| formula | space group | case | functional | remark | formation energy change ΔE_form at the VBM for defect charge -1 and a -1.5% hydrostatic change in cell volume [meV] | formation energy change ΔE_form at the VBM for defect charge -1 and a +1.5% hydrostatic change in cell volume [meV] | change in defect formation energy at -2% biaxial strain in the (001) plane for charge state -1, with the Fermi level at the VBM [meV] | change in defect formation energy at +2% biaxial strain in the (001) plane for charge state -1, with the Fermi level at the VBM [meV] | change in defect formation energy at -1% strain under uniaxial stress along [100], charge state -1, Fermi level at the VBM [meV] | change in defect formation energy at +1% strain under uniaxial stress along [100], charge state -1, Fermi level at the VBM [meV] |
|---|---|---|---|---|---|---|---|---|---|---|
| Ga1 In1 O4 Zn1 | P2/m, No. 10 | vacancy–Hf complex (V(Zn)–Hf(In)), cation-ordered structure, lowest-energy configuration for each charge state | HSE06 | not checked against measurements | -47 | 24 | 150 | -212 | 46 | -50 |